According to optB88-vdW, Ru$_3$Ti$_2$Sc in P4/mmm has a density of states within about 0.4 eV of the Fermi level of 0.388 states/eV per atom.
At the PET-OMat-S (machine-learned potential) level, Bi incorporated on the Ge sublattice in thortveitite-type scandium pyrogermanate in C2/m (1 in 6) shows a substitution energy of 3.89 eV.
According to r2SCAN+D3(BJ)-ATM, neutral interstitial In in In$_2$Au$_4$Sb in P2$_1$/m (28-atom cell) has a density of states within about 0.4 eV of the Fermi level of 0.369 states/eV per atom.
At the MACE-MPA-0+D3(BJ) (machine-learned potential) level, VCs$_2$F$_2$Br$_4$ in I4/mmm (remark: doubtful: it relaxed to a cell whose proportions differ from the given one's by over 8%) shows a highest zone-centre vibration of the computed cell of 610.5 cm⁻¹.
At the r2SCAN meta-GGA level, a neutral Ge monovacancy in In$_2$Ag$_2$GeSe$_6$ in Cc (44-atom cell) shows a mean outward shift of the defect site's first shell of neighbours of -0.389 Å and a largest shift of a host atom of 1.546 Å.
At the r2SCAN meta-GGA level, the (100) surface plane of SrBaSi in Pnma (4.2 Å film) shows an electron affinity of 1.84 eV.
According to HSE06 hybrid DFT, AgCo$_4$Ta in F-43m (remark: doubtful: the run may have ended in a false, metastable or unconverged electronic or spin state) has a density of states within about 0.4 eV of the Fermi level of 0.499 states/eV per atom, a spin polarisation near the Fermi level of -39.28 % and a largest spin moment on one atom of 1.907 μB.
At the HSE06 hybrid DFT level, the (101) surface plane of Pd$_2$La$_2$Ca in P4/mbm (12.7 Å film) shows a work function of 2.78 eV.
At the OFR2 level, Rh$_5$NbMg$_4$ in P4/mmm (remark: doubtful: it includes the strain energy of another functional's geometry) shows a formation energy of -0.45 eV/atom.
At the HSE12s level, the (100) surface plane of Pd$_3$Pt$_2$Fe$_4$ in C2/m (8.0 Å film) shows a calculated band gap of 0.00 eV.
At the optPBE-vdW level, a neutral Pt monovacancy (site 1 of 5) in GaPt$_{12}$Y$_3$ in P4/mmm (32-atom cell) shows a density of states within about 0.4 eV of the Fermi level of 0.608 states/eV per atom.
At the DFT (PBEsol) level, a neutral Cu monovacancy in In$_8$Cu$_4$Ca in C2/m (26-atom cell, from the pure elements) shows a formation energy of -0.09 eV.
According to HSE06 hybrid DFT, Cd incorporated on the vanadium sublattice in V$_2$MgO$_5$ in Cmcm (8.33% Cd) (remark: doubtful) has a calculated widest gap near the Fermi level of 1.128 eV.
At the r2SCAN meta-GGA level, the (100) surface plane of AgPd$_2$Ti$_2$ in P4/mbm (11.1 Å film) shows a work function of 3.88 eV.
According to r2SCAN meta-GGA, Cd incorporated on the Ga sublattice (10-fold site) in Ga$_4$PdSc in P2$_1$/m (1 in 16) has a substitution energy of 0.47 eV.
According to DFT (PBEsol), Bi incorporated on the Se sublattice (next to 1 Ca, 4 Mg and 1 Mn) in MnMg$_2$CaSe$_4$ in Fmmm (1 in 16) has a substitution energy of 3.04 eV.